DFT results

We ran GAM on the (110) facet of Ti-Cr-Pd compound Ti4CrPd3 (space group No. 123) (10.3 Å film) (remark: doubtful: it includes the strain energy of another functional's geometry) and found that its surface energy per unit area is 1.99 J m-2.

When AsClSe (space group No. 11) is calculated with rev-vdW-DF2, the volume per atom is 24.7 Å³/atom.